Crystal	System	Method	Remark	Net Nb growth per cycle (200 °C) [atoms/nm²]	Net Si growth per cycle (200 °C) [atoms/nm²]	Net Nb growth per cycle (300 °C) [atoms/nm²]	Net Si growth per cycle (300 °C) [atoms/nm²]	Net Nb growth per cycle (400 °C) [atoms/nm²]	Net Si growth per cycle (400 °C) [atoms/nm²]
NbSi2-on-NbSi2(10-12) thermal ALD (Si-terminated starting surface, NbBr5 pulse then Si2H6 pulse)	doses: 10 Pa for 2 s then 100 Pa for 10 s, with 5 s purges	a mean-field microkinetic model on r2SCAN+rVV10//rev-vdW-DF2 (worse than guessing on published processes)	this model missed its lab check; some by-products' volatility is assumed; saturation is unsure, as dense layers rebuild the surface; etching; that may be false, as this functional puts deposition too far uphill; the amount may depend on the film's assumed reach	-1.4	-2.9	-5.0	-10	-5.0	-10